Computed values

| Formula | Space group | System | Theory | Remark | Work function [eV] |
|---|---|---|---|---|---|
| tetragonal Ni2Cu | I41/amd | (001) slab, 15.7 Å thick film | HSE06 hybrid DFT | doubtful | 4.06 |